Simulation summary

TaWMo$_2$S$_8$ [Cm] was studied in DFT (r2SCAN), where its density of states within about 0.4 eV of the Fermi level equals 0.246 states/eV per atom. BaCeFe$_2$O$_6$ [P4/mmm] was studied in DFT (r2SCAN) (remark: doubtful), where its volume equals 11.9 Å³/atom. Within DFT-PBEsol, CsRbNaYCl$_6$ [F$\bar{4}$3m] (remark: doubtful) is found to have a hole mass (harmonic mean over directions) of 1.718 m_e. Within DFT-PBEsol, Tl$_4$AsP$_3$S$_8$Se$_8$ [C2] is found to have a formation energy of -0.11 eV/atom. VTaMnGe [F$\bar{4}$3m] was studied in DFT (LDA), where its formation energy equals 0.05 eV/atom. RaSb2O6 [P-31m] was studied in mBJ, where its mean electron effective mass equals 0.55 m_e. Within DFT (LDA), Ti6CoPd [I4/mmm] is found to have a density of states within about 0.2 eV of the Fermi level of 1.220 states/eV per atom. Within MS-PBEl, Cr$_7$Ge [Pm$\bar{3}$] is found to have a formation energy of 0.16 eV/atom. In the lab, SnS2 (P-3m1) shows a formation enthalpy of -153.6 kJ/mol (298 K). SnS2 [Fd-3m] was studied in DFT (r2SCAN), where its formation energy equals -0.50 eV/atom. CsLaPbF$_6$ [P321] (P3 order with 40% unlike pairs) was studied in DFT-PBEsol (remark: doubtful), where its hole mass (harmonic mean over directions) equals 3.744 m_e. Ni4Pt5Cu [P4/mmm] was studied in MACE-MPA-0 (machine-learned potential), where its volume equals 13.5 Å³/atom. Within HSE06+D3, C$_{12}$Cl$_8$N$_4$S$_2$ [C2/m] (at 2 GPa) is found to have a calculated smallest direct gap of 1.002 eV. Experiment gives Xe (solid, Fm-3m) at ambient pressure an exciton binding energy of 1 eV (single crystal, n=1 Frenkel exciton) and a refractive index of 1.443 (at 546.1 nm, solid at the triple point). Within G0W0+BSE, Xe [Im$\bar{3}$m] (at 1 GPa) is found to have a binding energy of the lowest direct exciton of 1.008 eV, an energy of the lowest bright exciton of 8.510 eV, an onset of strong absorption (10 per μm) of 8.259 eV, a reflectance at 589 nm of 5.383 %, a refractive index at 589 nm of 1.604 and a refractive index at 193 nm of 1.866. Within DFT-PBEsol, GeSnO$_3$ [R3m] is found to have an elastic constant C33 of 133.0 GPa, an elastic constant C44 of 45.00 GPa, a Poisson's ratio (Hill average) of 0.307, a longitudinal speed of sound in a polycrystal of 5.524 km/s, a transverse speed of sound in a polycrystal of 2.917 km/s and an elastic Debye temperature of 405.8 K. HfRuFeGe [F-43m] was studied in rev-vdW-DF2, where its formation energy equals -0.50 eV/atom. Y$_2$Mo$_2$O$_7$ pyrochlore (at 10 GPa) was studied in TM, where its calculated band gap equals 0.00 eV. Within r²SCAN+D3(BJ), In$_2$CF$_2$ [R$\bar{3}$m] is found to have a density of 6.567 g/cm³, a mean distance to the nearest neighbour of 2.324 Å, a lattice constant a of 3.432 Å, a lattice constant c of 20.80 Å and a mean distance from the In site to its 6 nearest neighbours of 2.324 Å. Within optB88-vdW, Si$_5$C$_3$ [P$\bar{4}$m2] (remark: doubtful: the k-mesh, or the interpolation on it, may be too coarse) is found to have a density of states within about 0.2 eV of the Fermi level of 0.227 states/eV per atom. L12 TiPd$_3$ [Pm$\bar{3}$m] was studied in MEAM (force field), where its lowest optical phonon at the zone centre (negative if imaginary) equals 133.0 cm⁻¹. Within PBEsol+SOC, CoAg [P4/nmm] (on the lattice of CoPt) is found to have a net magnetic moment of 0.78 μB/atom. C4Cl3CoO4Ge [R3] was studied in HSE06+D3(BJ) (remark: without LO-TO splitting), where its highest zone-center phonon frequency equals 2230 cm-1. Within LAK, In6N2P3As [P3m1] (remark: doubtful: it includes the strain energy of another functional's geometry) is found to have a formation energy of -0.18 eV/atom. ScRuZn$_5$ [P4/mmm] (+2.4% biaxial strain in the (001) plane) was studied in MS-PBEl (remark: doubtful: the differences between the cells may be largely numerical noise or rounding), where its energy relative to the unstrained cell equals 8.454 meV/atom and its mean in-plane stress, positive in tension equals 3.504 GPa. Within DFT (r2SCAN), FeNi$_8$Ag$_2$ [C2/m] is found to have a net magnetic moment of 0.74 μB/atom. Within PET-OMat-S (machine-learned potential), Nb$_4$Mo$_3$Ru$_2$ [P$\bar{3}$m1] (remark: without LO-TO splitting) is found to have a highest zone-center phonon frequency of 226 cm-1. Y$_2$HfO$_5$ [Cmcm] (-1.2% biaxial strain in the (001) plane) was studied in PBE0@PBE, where its calculated band gap equals 6.70 eV. Within DFT (r2SCAN), SrSnO$_3$ [Imma] (+2% biaxial strain in the (100) plane, other dimensions held) is found to have an onset of strong absorption (10 per μm) of 3.562 eV, a reflectance at 589 nm of 12.52 %, a refractive index at 589 nm of 2.095, an extinction coefficient at 589 nm of 0.000, a refractive index at 193 nm of 2.326 and an extinction coefficient at 193 nm of 0.447. Within DFT (r2SCAN), Zr$_4$HfSiN$_2$ [P$\bar{6}$m2] (on the lattice of Ti4HfSiN2) is found to have an elastic constant C33 of 487.8 GPa, an elastic constant C44 of 119.0 GPa, a Poisson's ratio (Hill average) of 0.343, a longitudinal speed of sound in a polycrystal of 6.982 km/s, a transverse speed of sound in a polycrystal of 3.410 km/s and an elastic Debye temperature of 478.9 K. Within vdW-DF3-opt2, TaW$_5$ [C2/m] is found to have a formation energy of -0.07 eV/atom. In2SnGeGa2Se6 [Amm2] was studied in hybrid DFT (HSE06), where its density of states within about 0.4 eV of the Fermi level equals 0.307 states/eV per atom. Within DFT (r2SCAN), LiMgLa$_2$Ru$_2$Si$_4$ [C222] is found to have a volume of 18.4 Å³/atom. CaAu$_2$Se$_4$ [I4$_1$/a] (at 1 GPa) was studied in DFT-PBEsol, where its calculated smallest direct gap equals 0.413 eV.